Simulation summary

Ni1 Sn3 Sr2 [No. 69] was studied in r2SCAN, where its interband ε2 (0.5 eV) equals 32, its interband ε2 (0.75 eV) equals 27, its interband ε2 (1 eV) equals 13, its interband ε2 (1.25 eV) equals 11, its interband ε2 (1.5 eV) equals 14 and its interband ε2 (2 eV) equals 13.

Ba1 Ga2 Ge2 Sr2 [No. 71] was studied in r2SCAN, where its interband ε2 (0.5 eV) equals 6.5, its interband ε2 (0.75 eV) equals 5.3, its interband ε2 (1 eV) equals 8.2, its interband ε2 (1.25 eV) equals 10, its interband ε2 (1.5 eV) equals 13 and its interband ε2 (2 eV) equals 13.